DFT results

With r²SCAN+rVV10, we obtain for the reaction Sn-O-H* + SiMe3(NMe2) → Sn-O-SiMe3* + HNMe2 (next cycle's ligand exchange; following O-H* + SnCl4 → O-SnCl3* + HCl and then O-SnCl3* + H2O → O-SnCl2(OH)* + HCl and then O-SnCl2(OH)* + H2O → O-SnCl(OH)2* + HCl and then O-SnCl(OH)2* + H2O → O-Sn(OH)3* + HCl; the grafted Sn is bonded to one O and one OH of the surface) on α-cristobalite SiO2(101) with 4.9 single silanols per nm² (1.63 nm² cell) (remark: the reference surface relaxed to a lower form; the starting fragment isn't quite the equation's) an E_HOMO (slab, vs. vacuum, before reaction) of -7.77 eV, a lowest unoccupied eigenvalue of the slab prior to the step (E_vac = 0) of -2.31 eV, an ε_HOMO of the product slab relative to the vacuum level after removal of any volatile product of -7.45 eV and a position of the reacted slab's lowest empty electronic state relative to E_vac after release of any product gas of -2.22 eV.
With r²SCAN+rVV10, we obtain for the etch step (*Si)(*SiF)SiF2 + F2(g) → (*Si)SiF3 + *SiF2 (F2 breaking the Si-Si chain bond; once the site has reacted with 1 F2) on Si(110), with one F on each top Si atom (1.25 nm² cell) (remark: its k-points omit Γ, so the gap may be too wide) a HOMO level of the slab before the etch step (E_vac = 0) of -7.08 eV and a vacuum-referenced lowest unoccupied eigenvalue of the slab prior to the step of -5.07 eV.